First-principles data

crystal; space group; method; remark; result; experiment
P6₃/mmc BN (0001) grown on R3̄ MgPdF₆ (0001); -; r²SCAN+rVV10; -; "work of separation (WoS) 0.457 J/m²; minimum interfacial distance 2.69 Å; dipole potential step across the interface -2.34 eV"; -
Fd3̄m Mg₂GeO₄ (111) grown on R3̄m RbLuO₂ (0001); -; r²SCAN+rVV10; -; "work of separation (WoS) 0.770 J/m²; minimum interfacial distance 2.04 Å; dipole potential step across the interface 2.00 eV"; -
Nb₃Al₂C; P4₁32; r2SCAN; -; magnetic moment per atom 0.0 μB per atom; -
In₃AsP₂; Cc; HSE06; -; "calculated smallest direct gap 1.07 eV; calculated electronic band gap Eg with SOC included 1.01 eV"; -
F4̄3m CdS (110) grown on Pnma LaYO₃ (100); -; r²SCAN+rVV10; -; "work of separation (WoS) 1.15 J/m²; minimum interfacial distance 2.17 Å; dipole potential step across the interface 0.906 eV"; -
YMnSi; P4/nmm; r2SCAN; -; "shear modulus 66 GPa; Young modulus 157 GPa"; -
CdGeN₂ (cadmium germanium nitride); Pna2₁; r2SCAN; -; "shear modulus 76 GPa; Young modulus 196 GPa"; -
Pna2₁ ZnGeN₂ (010) covered by Pnma GeSe (001); -; r²SCAN+rVV10 with HSE06 band edges; -; "valence band offset (GeSe relative to ZnGeN₂) 1.83 eV; conduction band offset (GeSe relative to ZnGeN₂) -0.102 eV"; -
Pnma PtSi (100)/P3̄m1 CaMg₂As₂ (0001) stack; -; r²SCAN+rVV10 with HSE06 band edges; this method failed a lab check: a barrier's change between two metals on one substrate; "Schottky barrier Φn 1.17 eV; Schottky barrier Φp 0.668 eV"; -
Pm3̄m CoAl (110) grown on I4̄2d CuAlTe₂ (110); -; r²SCAN+rVV10; -; "minimum interfacial distance 2.27 Å; dipole potential step across the interface 0.483 eV"; -
SrFI on SnS; -; r²SCAN+rVV10; -; "adhesion energy 11.9 meV Å⁻²; interlayer distance d 3.63 Å; interlayer dipole step -0.174 eV"; -
I4̄2d SiO₂ (001) grown on I4/mmm Ca₄Bi₂O (001); -; r²SCAN+rVV10; -; "work of separation (WoS) 2.10 J/m²; minimum interfacial distance 2.15 Å; dipole potential step across the interface 2.56 eV"; -
Ti₃SnC₂ MAX phase; P6₃/mmc; r2SCAN; -; "theoretical density 5.97 g/cm³; energy relative to competing phases -16 meV atom⁻¹; E_coh 6.32 eV/atom; DOS at EF 0.33 per eV per atom"; density = 5.95 g/cm³ (theoretical density from lattice parameters)
Fm3̄m Xe (100) covered by F4̄3m InSb (100); -; r²SCAN+rVV10 with HSE06 band edges; -; "valence band offset (InSb relative to Xe) 3.58 eV; conduction band offset (InSb relative to Xe) -3.30 eV"; -
F-43m TiCoSb(110) on F-43m GaAs(110); -; r²SCAN+rVV10; -; "work of separation (WoS) 2.44 J/m²; minimum interfacial distance 2.32 Å; dipole potential step across the interface -0.0203 eV"; -
I4̄2d CuGaS₂ (110) covered by Ama2 Sr₂SnS₄ (100); -; r²SCAN+rVV10 with HSE06 band edges; -; "valence band offset (Sr₂SnS₄ relative to CuGaS₂) -1.31 eV; conduction band offset (Sr₂SnS₄ relative to CuGaS₂) 0.0895 eV"; -
Pnma SrCaGe (001) grown on P1̄ HfZrO₄ (001) [baddeleyite (001)]; -; r²SCAN+rVV10; -; "work of separation (WoS) 1.30 J/m²; minimum interfacial distance 2.28 Å; dipole potential step across the interface -1.04 eV"; -
I4/mmm Cs₂HgO₂ (101) grown on Pnma SrHfO₃ (010), coincidence cell 2; -; r²SCAN+rVV10; -; "work of separation (WoS) 1.05 J/m²; minimum interfacial distance 2.13 Å; dipole potential step across the interface -3.47 eV"; -
Fm-3m TiN(100) on P63/mmc InGaO3(11-20); -; r²SCAN+rVV10; this method failed a lab check: work of separation; work of separation (WoS) 1.89 J/m²; -
P6₃mc ZnO (101̄0) covered by F4̄3m BeS (110); -; r²SCAN+rVV10 with HSE06 band edges; -; "valence band offset (BeS relative to ZnO) 0.424 eV; conduction band offset (BeS relative to ZnO) 1.98 eV"; -
film of Ir (001) on WO₃ (001) (monoclinic tungsten trioxide type); -; r²SCAN+rVV10; -; equilibrium interfacial distance d0 2.03 Å; -
Pnma NiGe (001) grown on P4̄m2 Si₃Ge (210) [diamond structure (310)]; -; r²SCAN+rVV10; this method failed a lab check: work of separation; work of separation (WoS) 2.20 J/m²; -
P4̄m2 InGaSb₂ (100) [zincblende (110)] covered by Pm3̄m LaAlO₃ (110); -; r²SCAN+rVV10 with HSE06 band edges; -; "valence band offset (LaAlO₃ relative to InGaSb₂) -3.33 eV; conduction band offset (LaAlO₃ relative to InGaSb₂) 1.43 eV"; -
Ba3Be on amorphous HfO2; -; r2SCAN; a learned potential made the glass; vacuum work function of the separated metal slab 2.33 eV; -